{"formula": "LaPt2Si", "sg": "#166", "xc": "PBEsol", "electronic density of states near the Fermi level (within about 0.2 eV) [states/eV per atom]": 0.445, "mean magnitude of the group velocity on the Fermi surface [10⁵ m/s]": 6.235}
{"formula": "NiPdZn2", "sg": "#47", "case": "+1.2% shear, axes [100] and [001]", "xc": "PBE", "electronic density of states near the Fermi level (within about 0.2 eV) [states/eV per atom]": 0.284, "mean magnitude of the group velocity on the Fermi surface [10⁵ m/s]": 7.853, "E_strain [meV per atom]": 0.263, "shear stress σ_s [GPa]": 0.583}